Calculated properties

r²SCAN run on sinoite (disilicon dinitride oxide), nitrogen vacancy, spin magnetic moments of 0 and 1 μB in charge states +3 and +2, respectively (remark: the same atoms are lower as another defect; one charge is never the lowest (negative U); such energies were too low in their lab check) finished: vertical emission energy if radiative (electron capture at charge +3) = 2.70 eV, vertical photoionization energy (hole release from charge +3) = 2.92 eV
RPBE//rev-vdW-DF2 run on CO* → C* + O* on Rh(111) finished: activation barrier from the adsorbed reactant = 3.04 eV, energy of the transition state relative to the gas-phase reactant = 1.46 eV
ωB97M-V//ωB97X-D3(BJ) run on gas-phase dissociation GeMe2(OH)2 → GeMe2(OH) + OH (remark: not checked against measurements) finished: bond dissociation energy at 0 K = 4.58 eV
scalar-relativistic MP2 run on free pair of neutral lithium and gallium atoms, pair energy minus the sum of the isolated-atom energies, lowest state found (remark: not checked against measurements) finished: interaction energy (0.3 Å apart) = 770.7 eV, interaction energy (0.35 Å apart) = 531.2 eV, interaction energy (0.4 Å apart) = 383.2 eV, interaction energy (0.45 Å apart) = 285.5 eV, interaction energy (0.5 Å apart) = 216.7 eV, interaction energy (0.6 Å apart) = 127.1 eV
r²SCAN run on cubic iridium (Fm-3m), stretched along [111], otherwise unconstrained finished: Young's modulus (at small strain) = 670 GPa
CCSD(T)//ωB97X-D3(BJ) run on gas-phase dissociative ionization e⁻ + HfCl(NMe2) → Hf(NMe2)⁺ + Cl + 2 e⁻ (remark: not checked against measurements; the spin-orbit correction may lower a closed shell slightly too much; spin-contaminated) finished: thermochemical threshold energy at 0 K = 11.20 eV
HSE06 (partly with r2SCAN force constants) + T-matrix and Boltzmann transport run on indium phosphide, ruthenium at the indium position, net charge +1 per defect, number density 1 x 10^20/cm^3, scattering by free charge carriers excluded (remark: the same calculation in r2SCAN missed its lab check on dopants that give free carriers; from a small supercell, whose images affect the defect strongly) finished: mean phonon-defect scattering rate from the mass change alone (0.5 THz) = 0.00066 ns⁻¹, mean phonon-defect scattering rate from the mass change alone (1 THz) = 0.014 ns⁻¹, mean phonon-defect scattering rate from the mass change alone (1.5 THz) = 0.14 ns⁻¹, mean phonon-defect scattering rate from the mass change alone (2 THz) = 1.2 ns⁻¹, mean phonon-defect scattering rate from the mass change alone (3 THz) = 2.7 ns⁻¹
RPBE run on single Mo adatom on the Co(0001) surface alloy with 25 at.% Ir in the outermost layer (remark: not checked against measurements; functionals disagree on its spin; the added element's arrangement is assumed) finished: hopping diffusion barrier in the easiest direction = 0.400 eV
ωB97M(2)//PBE0-D3(BJ) run on gas-phase reaction InBr3(SMe2) → InBr3 + Me2S (remark: this method missed its lab check) finished: bond dissociation enthalpy at 298 K = 105.6 kJ/mol
r2SCAN+rVV10 run on clean (2 × 1) Si(001) surface, band of the Si-H stretch of SiH bonded to C and two Si (one mode per cell) at the reacting site after the step Si2H6(g) → Si2H5* + H* (at the two atoms of one dimer (bare Si and bare C)), 2.4 nm² surface cell (remark: the product may have lower forms) finished: mean length of the stretching bonds = 1.492 Å, Cartesian force constant between the bond's two atoms (along the bond) = 16.0 eV/Å²
HISS run on F_O in amorphous In-Zn oxide (In:Zn = 1:3), E_F = E_CBM, μ referenced to ½F2 and ½O2 (remark: a learned potential made the glass; not checked against measurements; the sites that gave a value needn't be typical; some sites trap no further electrons; some of its traps are shallow in r2SCAN, and may ionise in a larger cell) finished: standard deviation over sites of the formation energy (charge -1) = 0.76 eV
r²SCAN run on Cu_i in amorphous Ge2As3Se5, charge state q = 0, lowest-energy site per supercell, averaged over supercells (remark: not checked against measurements; a learned potential made the glass; the guest binds to a flaw of the glass in some cells; charge or spin leaves the guest in some cells) finished: solution energy (against bulk Cu) = 0.24 eV, solution energy (against a free Cu atom) = -3.66 eV
r2SCAN+rVV10 run on bare Ru(0001), reaction Ru(EtCp)2 → C14H17Ru* + H* (by C-H scission; Ru(EtCp)2 = bis(ethylcyclopentadienyl)ruthenium) at a full inhibitor layer of butanoic acid (bound by nPrCOOH → C4H7O2* + ½ H2; 6.3 per nm²), less one molecule per cell,, 1.57 nm² cell (remark: not checked against measurements; an unconfirmed saddle; the inhibitors move aside, over an unknown barrier) finished: transition-state energy (relative to the separated reactants) = 1.62 eV, activation barrier (from the adsorbed state) = 2.14 eV, shift of the transition-state energy by the inhibitor (inhibited less uninhibited surface, each at its best site) = 3.91 eV
PBEsol run on cerium-doped HfO2 in the polar Pca2_1 phase, Ce on 6.25% of cation sites, epitaxially strained to the (111) plane of the polar phase at -1% biaxial strain, in its own lowest-energy orientation, single Hf30Ce2O64 SQS (remark: not checked against measurements) finished: energy relative to the polar Pca21 film = 0.0 meV per formula unit
r2SCAN+rVV10 run on zb-ZnO:Mg with Mg on 50% of cation sites, no applied stress, one SQS realization with cell contents Zn24Mg24O48 (remark: not checked against measurements) finished: energy relative to the wurtzite phase = 36.5 meV per formula unit
r2SCAN+rVV10//rev-vdW-DF2 run on MoCl4* → MoCl3* + Cl* on the Mo/N-terminated β-Mo2N(001) surface (remark: the same calculation in rev-vdW-DF2 missed its lab check; it probably has a faster way to split) finished: energy of the transition state relative to the gas-phase reactant = -5.56 eV